DFT results

[rev-vdW-DF2] ZnCl on Ir(111): shortest bond from adsorbate Zn to surface Ir = 2.62 Å, Zn-Cl bond length within the adsorbate = 2.11 Å